1. WS2, sheet, +2% uniaxial strain in its plane, at right angles to a shortest lattice vector: r²SCAN E(ε) − E(0) 4.995 meV/atom, uniaxial stress as force per unit width (positive for tension) 2.794 N/m
2. Sn3Ge3N8 (space group Pm), +3% biaxial strain in the (001) plane: PBEsol E(ε) − E(0) 14.18 meV/atom, ⟨σ∥⟩ (tension positive) 5.305 GPa
3. Co2NiCu (space group Imm2), +2.4% shear strain between [100] and [010]: MACE-MPA-0 (machine-learned potential) E(ε) − E(0) 1.281 meV/atom, shear stress τ 1.528 GPa
4. Al2NiCo (space group P2_1, no. 4), -3% uniaxial strain along [100]: PET-OMat-S (machine-learned potential) E(ε) − E(0) 7.581 meV/atom, uniaxial stress (tension positive) -6.620 GPa
5. InAlO3 (space group Cm), -0.8% biaxial strain in the (010) plane: PET-OMAD-S (machine-learned potential) E(ε) − E(0) 1.488 meV/atom, ⟨σ∥⟩ (tension positive) -2.712 GPa
6. FePI (space group Pmn2_1, no. 31), +2% uniaxial strain along [010], other dimensions held: MACE-MPA-0 (machine-learned potential) (remark: doubtful: it relaxed to a cell whose proportions differ from the given one's by over 8%) E(ε) − E(0) 2.196 meV/atom, uniaxial stress (tension positive) 1.773 GPa
7. Al2InScO6 (space group R3, no. 146), -3% biaxial strain in the (0001) plane, other dimensions held: PBEsol E(ε) − E(0) 33.89 meV/atom, ⟨σ∥⟩ (tension positive) -18.80 GPa
8. ilmenite TiCdO3, +1% biaxial strain in the (0001) plane: MACE-MPA-0 (machine-learned potential) E(ε) − E(0) 2.314 meV/atom, ⟨σ∥⟩ (tension positive) 2.995 GPa
9. ZnCdCl4 (space group I-4, no. 82), -0.5% biaxial strain in the (100) plane: PET-MAD-S 1.6 (machine-learned potential) E(ε) − E(0) 0.050 meV/atom, ⟨σ∥⟩ (tension positive) -0.059 GPa
10. Ti3SrBa2O9 (space group Cm, no. 8), +1.5% biaxial strain in the (001) plane: PBEsol E(ε) − E(0) 2.460 meV/atom, ⟨σ∥⟩ (tension positive) 2.527 GPa
11. Sn4S5Se3 (space group Cm, no. 8), -0.5% biaxial strain in the (001) plane: PET-OMat-S (machine-learned potential) E(ε) − E(0) 0.337 meV/atom, ⟨σ∥⟩ (tension positive) -0.429 GPa
12. Ag9CuIn2Sn4 (space group Cm), +2% uniaxial strain along [100]: MACE-MPA-0 (machine-learned potential) E(ε) − E(0) 0.642 meV/atom, uniaxial stress (tension positive) 0.501 GPa
13. YKF4 (space group R-3m, no. 166), +3% shear strain between [0001] and [1-100]: PBE E(ε) − E(0) 1.168 meV/atom, shear stress τ 0.741 GPa
14. MoO3 (space group Pna2_1, no. 33), +1.5% shear strain between [001] and [010]: PET-MAD-S 1.6 (machine-learned potential) E(ε) − E(0) 0.537 meV/atom, shear stress τ 0.829 GPa
15. PdK2C2 (space group P-3m1, no. 164), -1.2% uniaxial strain along [0001]: PET-MAD-S 1.6 (machine-learned potential) E(ε) − E(0) 3.107 meV/atom, uniaxial stress (tension positive) -3.441 GPa
16. BiTe (space group R-3m, no. 166), +0.5% biaxial strain in the (0001) plane: MACE-MPA-0 (machine-learned potential) (remark: doubtful: it relaxed to a cell whose proportions differ from the given one's by over 8%) E(ε) − E(0) 0.044 meV/atom, ⟨σ∥⟩ (tension positive) 0.042 GPa
17. Ag2AsO3F (space group C2/c), -3% uniaxial strain along [100]: PBEsol E(ε) − E(0) 1.188 meV/atom, uniaxial stress (tension positive) -0.751 GPa
18. stannite-type SnZnCu2Se4, +4.5% biaxial strain in the (001) plane, other dimensions held: PBE E(ε) − E(0) 32.02 meV/atom
19. Zr2Ti2CoPt (space group C2/m), +1% biaxial strain in the (100) plane: PET-OMat-S (machine-learned potential) E(ε) − E(0) 2.281 meV/atom, ⟨σ∥⟩ (tension positive) 1.956 GPa
20. CrWO6 (space group P2_1, no. 4), +3.6% shear strain between [001] and [100]: PBEsol E(ε) − E(0) 2.862 meV/atom, shear stress τ 1.958 GPa
21. ZnCd2SeTe2 (space group Imm2, no. 44), +6.75% shear strain between [010] and [001]: PET-OMat-S (machine-learned potential) E(ε) − E(0) 9.524 meV/atom, shear stress τ 1.431 GPa
22. GaInNAs (space group P3m1, no. 156), +3.6% uniaxial strain along [1-100], other dimensions held: revTPSS (remark: doubtful: it includes the strain energy of another functional's geometry) E(ε) − E(0) 4.261 meV/atom
23. Cd3Se2Te (space group Cmc21), -2% biaxial strain in the (010) plane: bond-order (force field) E(ε) − E(0) 5.772 meV/atom, ⟨σ∥⟩ (tension positive) -1.606 GPa
24. Cs4ZnCl6 (space group Im-3m), -1.5% uniaxial strain along [001]: PET-OMat-S (machine-learned potential) E(ε) − E(0) 0.365 meV/atom, uniaxial stress (tension positive) -0.178 GPa